DFT results

[LAK on r2SCAN geometries] Zn-site-doped ZnO (P63mc, [Mn]/([Mn]+[Zn]) = 2.78%, N_Mn = 1.2×10²¹ cm⁻³), periodically repeated neutral dopants, lattice constants fixed at the undoped r2SCAN values, no SOC (remark: not checked against measurements): band velocity relative to the undoped band's (corrected for the array's band folding, conduction band, at the level that one electron per dopant would reach) = 1, spectral weight kept by the unfolded band (conduction band, at the level that one electron per dopant would reach) = 99 %, share of the band on Mn (conduction band, at the level that one electron per dopant would reach) = 1.1 %, share of the band on the replaced atom before doping (conduction band, at the level that one electron per dopant would reach) = 1.2 %
[LAK on r2SCAN geometries] AlAs (F-43m) with a substitutional selenium concentration of 1.4×10²¹ cm⁻³ (6.25% of the arsenic sublattice), periodically repeated neutral dopants, lattice constants fixed at the undoped r2SCAN values, no SOC (remark: not checked against measurements): band velocity relative to the undoped band's (corrected for the array's band folding, at the Fermi surface) = 1, spectral weight kept by the unfolded band (at the Fermi surface) = 97 %, share of the band on Se (at the Fermi surface) = 4.3 %, share of the band on the replaced atom before doping (at the Fermi surface) = 2.2 %
[r²SCAN] In2O3 (Ia-3) with Lu on 1.56% of the In sites (4.8×10²⁰ cm⁻³), periodic array of neutral dopants, site beside 6 O, at the undoped r2SCAN lattice, site symmetry 2, no spin-orbit coupling (remark: not checked against measurements; another form is close in energy, and other methods may prefer it): band velocity relative to the undoped band's (corrected for the array's band folding, conduction band, at the level that one electron per dopant would reach) = 0.99, spectral weight kept by the unfolded band (conduction band, at the level that one electron per dopant would reach) = 99 %, share of the band on Lu (conduction band, at the level that one electron per dopant would reach) = 0.3 %, share of the band on the replaced atom before doping (conduction band, at the level that one electron per dopant would reach) = 0.9 %
[HSE06 on r2SCAN geometries] heavily doped BP (F-43m) with 1.56% substitution of P by S ([S] = 6.7×10²⁰ cm⁻³), periodically repeated neutral dopants, lattice constants fixed at the undoped r2SCAN values, no SOC (remark: not checked against measurements): band velocity relative to the undoped band's (corrected for the array's band folding, at the Fermi surface) = 0.98, spectral weight kept by the unfolded band (at the Fermi surface) = 93 %, share of the band on S (at the Fermi surface) = 3.2 %, share of the band on the replaced atom before doping (at the Fermi surface) = 1.0 %
[TASK on r2SCAN geometries] Zn-site-doped ZnO (P63mc, [Ge]/([Ge]+[Zn]) = 2.78%, N_Ge = 1.2×10²¹ cm⁻³), neutral impurities periodically arranged on sites of 3m symmetry, undoped crystal's r2SCAN cell dimensions, no spin-orbit interaction (remark: not checked against measurements; another form is close in energy, and other methods may prefer it): band velocity relative to the undoped band's (corrected for the array's band folding, at the Fermi surface) = 0.99, spectral weight kept by the unfolded band (at the Fermi surface) = 89 %, share of the band on Ge (at the Fermi surface) = 4.9 %, share of the band on the replaced atom before doping (at the Fermi surface) = 1.2 %
[r²SCAN] BAs (F-43m) with a substitutional carbon concentration of 2.3×10²¹ cm⁻³ (6.25% of the boron sublattice), periodically repeated neutral dopants, lattice constants fixed at the undoped r2SCAN values, no SOC (remark: not checked against measurements; the band is ill-defined at some k-points): band velocity relative to the undoped band's (corrected for the array's band folding, at the Fermi surface) = 0.91, spectral weight kept by the unfolded band (at the Fermi surface) = 73 %, share of the band on C (at the Fermi surface) = 11 %, share of the band on the replaced atom before doping (at the Fermi surface) = 2.8 %
[r²SCAN] Ga-site-doped GaN (P63mc, [Zr]/([Zr]+[Ga]) = 2.78%, N_Zr = 1.2×10²¹ cm⁻³), periodically repeated neutral dopants, lattice constants fixed at the undoped r2SCAN values, no SOC (remark: not checked against measurements): band velocity relative to the undoped band's (corrected for the array's band folding, at the Fermi surface) = 0.96, spectral weight kept by the unfolded band (at the Fermi surface) = 94 %, share of the band on Zr (at the Fermi surface) = 3.1 %, share of the band on the replaced atom before doping (at the Fermi surface) = 1.0 %
[TASK on r2SCAN geometries] heavily doped BAs (F-43m) with 1.56% substitution of B by Ge ([Ge] = 5.7×10²⁰ cm⁻³), periodically repeated neutral dopants, lattice constants fixed at the undoped r2SCAN values, no SOC (remark: not checked against measurements; the mass is rough, as the band is strongly mixed): band velocity relative to the undoped band's (corrected for the array's band folding, at the Fermi surface) = 0.99
[r²SCAN] 3C-SiC (F-43m) with V on 3.12% of the C sites (1.5×10²¹ cm⁻³), periodic array of neutral dopants, at the undoped r2SCAN lattice, site symmetry 3m, no spin-orbit coupling (remark: not checked against measurements; its carriers are neither clearly free nor bound): band velocity relative to the undoped band's (corrected for the array's band folding, conduction band, at the level that one electron per dopant would reach) = 0.79, spectral weight kept by the unfolded band (conduction band, at the level that one electron per dopant would reach) = 58 %, share of the band on V (conduction band, at the level that one electron per dopant would reach) = 22 %, share of the band on the replaced atom before doping (conduction band, at the level that one electron per dopant would reach) = 0.9 %
[HSE06 on r2SCAN geometries] Cd-doped GaAlAs2 (P-4m2, 1.4×10²¹ cm⁻³, 12.5% of Ga sites substituted), ordered alloy phase, periodic dopants in the neutral charge state, undoped r2SCAN lattice vectors, spin-orbit effects omitted (remark: not checked against measurements): band velocity relative to the undoped band's (corrected for the array's band folding, at the Fermi surface) = 0.95, spectral weight kept by the unfolded band (at the Fermi surface) = 73 %, share of the band on Cd (at the Fermi surface) = 6.2 %, share of the band on the replaced atom before doping (at the Fermi surface) = 1.9 %
[r²SCAN] GaN (space group P63mc) with 1.39% Al occupancy of the Ga sites (6.1×10²⁰ Al atoms per cm³), periodically repeated neutral dopants, lattice constants fixed at the undoped r2SCAN values, no SOC (remark: not checked against measurements): band velocity relative to the undoped band's (corrected for the array's band folding, conduction band, at the level that one electron per dopant would reach) = 1, spectral weight kept by the unfolded band (conduction band, at the level that one electron per dopant would reach) = 100 %, share of the band on Al (conduction band, at the level that one electron per dopant would reach) = 0.2 %, share of the band on the replaced atom before doping (conduction band, at the level that one electron per dopant would reach) = 0.5 %
[r²SCAN] InAlP2(P-4m2):C_P 6.25%, 1.4×10²¹ cm⁻³, ordered alloy phase, periodic dopants in the neutral charge state, undoped r2SCAN lattice vectors, spin-orbit effects omitted (remark: not checked against measurements): band velocity relative to the undoped band's (corrected for the array's band folding, at the Fermi surface) = 0.96, spectral weight kept by the unfolded band (at the Fermi surface) = 98 %, share of the band on C (at the Fermi surface) = 4.6 %, share of the band on the replaced atom before doping (at the Fermi surface) = 4.8 %